Simulation summary

RhCrCoSe$_4$ in Cm, No. 8; r2SCAN meta-GGA; mean Cr-site bond distance (CN = 9): 2.761 Å